Calculated properties

Task: estimate the DFT-HSE06 result for orthorhombic ZnMg₃SeTe₃ (space group Pmm2, orthorhombic).
Answer: calculated band gap 2.48 eV

Task: estimate the PBEsol+DMFT result for trigonal SbAuNiSn (space group P3m1, trigonal).
Answer: largest lasting moment of a d shell in the paramagnet 0.054 μB, largest instantaneous moment of a d shell 0.952 μB and mass enhancement of the quasiparticles 1.107

Q: What does DFT-r2SCAN give for AcSCl (space group F-43m) (+0.5% biaxial strain in the (111) plane)?
A: The energy relative to the unstrained cell is 0.333 meV/atom and the mean in-plane stress, positive in tension is 0.364 GPa.

Task: estimate the DFT-PBEsol result for trigonal Pd₂In₃ (space group P3̄m1, trigonal) (+2.4% uniaxial strain along [0001]).
Answer: lowest optical phonon at the zone centre (negative if imaginary) 91.83 cm⁻¹